Calculated properties

Calculations on Ca<sub>2</sub>MoF<sub>8</sub> (C2/m) with r2SCAN+U yield a site-resolved magnetic moment (Mo) of 1.15 μB. Calculations on SrFe<sub>3</sub>Cl<sub>12</sub> (R3c) with r2SCAN+U+rVV10 yield a Sr 4d partial density of states at the Fermi level per eV per Sr atom of 0.014, a Fe 3d partial density of states at the Fermi level per eV per Fe atom of 0.21 and a Cl 3p partial density of states at the Fermi level per eV per Cl atom of 0.71. Calculations on BaAg<sub>2</sub>AlS<sub>4</sub> (I222) with r²SCAN yield a resistivity–mean free path product along the worst axis of 45.9 ×10⁻¹⁶ Ω m². Calculations on Sr2SnGeTe4 (P2/m) with r2SCAN+rVV10 shifted to the HSE06 gap yield a refractive index at 589 nm for light polarized nearly perpendicular to the ab plane of 3.79, a refractive index n at 5° from [100] (λ = 589 nm) of 4.48 and a refractive index at 589 nm for light polarized along b of 4.50. Calculations on HfPt5Si (P4/mmm) with r²SCAN yield a Fermi-level DOS including spin-orbit effects of 0.14 per eV per atom and a cohesive energy with SOC of 6.20 eV per atom. With r²SCAN, we obtain for LaMoN<sub>3</sub> (P2<sub>1</sub>/m) a calculated direct band gap of 1.65 eV. Calculations on Cd<sub>2</sub>CP<sub>2</sub>O<sub>6</sub>Cl<sub>2</sub>·5H<sub>2</sub>O (P-1) with r2SCAN with spin–orbit coupling yield a VB spin splitting of 0.00 meV, a spin-splitting coefficient α<sub>VB</sub> of 0.00 eV Å, a spin splitting Δ<sub>CB</sub> of 0.00 meV and a spin-splitting parameter α of the conduction band of 0.00 eV Å. With r²SCAN, we obtain for VRhAl<sub>5</sub> (P4/mmm) an optical absorption per unit volume of a small spherical particle in water between 400 and 700 nm of 14 μm²/μm³ and an optical absorption per unit volume of a small spherical particle in water between 700 and 1350 nm of 6.8 μm²/μm³. Calculations on Y2MnPdO6 (P21/c) with r2SCAN+U yield a shortest Mn–O bond length of 1.92 Å, a shortest Pd–O bond length of 2.16 Å and a shortest Y–O bond length of 2.23 Å. With r2SCAN with spin–orbit coupling, we obtain for Mg3SbN (Pm-3m) a Δ<sub>SO</sub> of 0.45 eV, a VB spin splitting of 0.00 meV, a spin-splitting coefficient α<sub>VB</sub> of 0.00 eV Å, a spin splitting Δ<sub>CB</sub> of 0.00 meV and a spin-splitting parameter α of the conduction band of 0.00 eV Å. With r²SCAN, we obtain for Hf<sub>3</sub>Zr<sub>3</sub>FeAl<sub>2</sub> (P-62m) a Hf 5d partial density of states at the Fermi level per eV per Hf atom of 0.90, a Zr 4d partial density of states at the Fermi level per eV per Zr atom of 1.16, a Fe 3d partial density of states at the Fermi level per eV per Fe atom of 0.70 and an Al 3p partial density of states at the Fermi level per eV per Al atom of 0.34. Calculations on NaScSiO<sub>4</sub> (Pnma) with r²SCAN yield an electron density-of-states effective mass of 1.6 m₀, a N<sub>c</sub> at 300 K of 4.9e+19 per cm³, an energy of the next conduction band above the lowest one of 0.13 eV, a valence-band hole effective mass of 3.5 m₀, a hole DOS mass m<sub>dh</sub> of 7.5 m₀ and a N<sub>V</sub> (300 K) of 5.2e+20 per cm³.